Simulation summary

[DFT (LDA)] CuGaW4 [I422]: density of states within about 0.2 eV of the Fermi level = 0.596 states/eV per atom